Simulation summary

TlU(PO4)2 in P-3m1, #164 / r²SCAN+U / magnetic moment at the U site: 0.89 Bohr magnetons